Q: What does DFT (PBE) give for MgHgZn2Te4 [P-4m2, no. 115] (-0.75% uniaxial strain along [100])?
A: The lowest optical phonon at the zone centre (negative if imaginary) is 26.48 cm⁻¹.

Q: What does PET-OMat-S (machine-learned potential) give for AuIn [P4/mmm] (started as Cmmm)?
A: The bulk modulus is 64 GPa.

Task: estimate the r2SCAN meta-GGA result for rhombohedral PbZrO3 [R3m, no. 160].
Answer: calculated band gap 3.6 eV

Task: estimate the PBE+U result for InMnO3 [P6_3/mmc, no. 194] (remark: not the ground state).
Answer: calculated band gap 0.0 eV

Task: estimate the DFT (PBEsol) result for RuPt2NiSi4 [Pm, no. 6].
Answer: energy of formation -0.7 eV/atom

Q: What does WC give for Ga2AlN3 [P3m1, no. 156] (P3m1 order with 33% unlike pairs)?
A: The energy of formation is -1.1 eV/atom.

Task: estimate the DFT-LDA result for MgZn2O3 [Imm2, no. 44] (+1.6% biaxial strain in the (001) plane).
Answer: energy relative to the unstrained cell 1.505 meV/atom and mean in-plane stress, positive in tension 1.238 GPa

Q: What does MACE-MPA-0 (machine-learned potential) give for Ca4PBiO [I4mm, no. 107]?
A: The volume is 25 Å³/atom.

Q: What does SevenNet-0+D3(BJ) (machine-learned potential) give for MgZnAl4O8 [F-43m]?
A: The volume is 10 Å³/atom.

Task: estimate the MACE-MPA-0+D3(BJ) (machine-learned potential) result for InGa3TeSe3 [P3m1, no. 156] (+3% biaxial strain in the (0001) plane).
Answer: volume 28 Å³/atom

Task: estimate the AM05 result for MnCrP8 [C2].
Answer: density of states within about 0.2 eV of the Fermi level 0.322 states/eV per atom, spin polarisation near the Fermi level 45.15 % and largest spin moment on one atom 0.793 μB

Q: What does DFT (PBEsol) give for SnSi3C4 [P3m1, no. 156] (-3% biaxial strain in the (0001) plane)?
A: The strain normal to the (0001) plane is 0.808 %.

Task: estimate the DFT (PBEsol) result for B2 ScAl [Pm-3m, no. 221] (+1.2% biaxial strain in the (001) plane).
Answer: density 3.179 g/cm³, mean distance to the nearest neighbour 2.901 Å, shortest distance from Al to its first shell of neighbours 2.901 Å, longest distance from Al to its first shell of neighbours 2.901 Å and strain normal to the (001) plane -1.689 %

Q: What does DFT-LDA give for In2GaAl2Sb5 [Imm2, no. 44]?
A: The hole mass (harmonic mean over directions) is 0.074 m_e.

Task: estimate the DFT (PBE) result for Ge4C [C2/m] (remark: doubtful: it includes the strain energy of another functional's geometry).
Answer: energy of formation 0.4 eV/atom

Q: What does DFT (PBEsol) give for TiSiC2 [P6_3mc, no. 186] (-3% biaxial strain in the (0001) plane)?
A: The calculated band gap is 0.6 eV.

Task: estimate the DFT-LDA result for 3R-TaS2.
Answer: density of states within about 0.2 eV of the Fermi level 0.745 states/eV per atom and mean Fermi velocity 2.774 10⁵ m/s

Task: estimate the DFT (PBEsol) result for YPt2CdP [P4/nmm, no. 129].
Answer: density of states within about 0.2 eV of the Fermi level 0.435 states/eV per atom

Q: What does DFT (PBE) give for LuAlTa2Se8 [Cm]?
A: The volume is 27 Å³/atom.

Task: estimate the TPSS result for InCuSn2 [P-6m2, no. 187] (on the lattice of AuCuSn2).
Answer: density of states within about 0.2 eV of the Fermi level 0.385 states/eV per atom

Task: estimate the r2SCAN meta-GGA result for ReMoO6 [P4/mmm, no. 123] (-1% biaxial strain in the (001) plane).
Answer: density of states within about 0.2 eV of the Fermi level 0.153 states/eV per atom, energy relative to the unstrained cell 5.462 meV/atom and mean in-plane stress, positive in tension -6.946 GPa

Task: estimate the HSE06 hybrid DFT result for HfS2 [Pa-3, no. 205].
Answer: calculated smallest direct gap 1.447 eV

Q: What does PET-OMat-S (machine-learned potential) give for Ge4Si [Imma] (+3% biaxial strain in the (001) plane, other dimensions held)?
A: The energy relative to the unstrained cell is 17.53 meV/atom and the mean in-plane stress, positive in tension is 3.787 GPa.

Q: What does DFT (PBEsol) give for W3Mo2Si10 [Fmmm] (+4.5% uniaxial strain along [100])?
A: The longest distance from Mo to its first shell of neighbours is 2.690 Å and the mean transverse strain is -0.530 %.

Task: estimate the TPSS result for rock-salt VN [Fm-3m].
Answer: density of states within about 0.2 eV of the Fermi level 0.856 states/eV per atom

Task: estimate the DFT (PBE) result for Zr3W3Zn4 [Amm2, no. 38] (on the lattice of Ti3W3Zn4).
Answer: density of states within about 0.2 eV of the Fermi level 0.837 states/eV per atom

Task: estimate the DFT (PBEsol) result for TaWC [P3m1, no. 156] (on the lattice of TaNbC).
Answer: resistivity times mean free path, ρλ (along c) 10.18 10⁻¹⁶ Ω m²

Q: What does DFT-LDA give for AlInGa2O6 [R3, no. 146]?
A: The mean electron mass is 0.25 m_e.

Q: What does DFT (PBEsol) give for an ultrathin sheet of SnSeTe (on the lattice of MoSeTe) (remark: doubtful)?
A: The density of states within about 0.2 eV of the Fermi level is 0.520 states/eV per atom.

Q: What does revPBE+D3(BJ) give for KNaZn2F6 [Fm-3m, no. 225] (+3% uniaxial strain along [001])?
A: The calculated band gap is 3.6 eV.

Task: estimate the DFT-LDA result for an ultrathin sheet of PbTaVS6.
Answer: electron affinity 5.8 eV

Q: What does DFT (PBEsol) give for Hf3N4 [I-43d, no. 220]?
A: The volume is 15 Å³/atom.